Calculated properties

HSE06 hybrid DFT gives As on Si's site in FeSi-type RuSi in P213 a d_min(As–Ru), q = +1 of 2.38 angstrom, an As dopant offset from the lattice site at q = +1 of 0.00 angstrom, a d_min(As–Ru), q = 0 of 2.37 angstrom and an As dopant offset from the lattice site at q = 0 of 0.01 angstrom.